DFT results

PBEsol gives W<sub>7</sub>Ta in Im-3m (remark: doubtful) an enthalpy of mixing ΔH<sub>mix</sub> with respect to pure Im-3m tungsten and Im-3m tantalum of -52.01 meV atom⁻¹.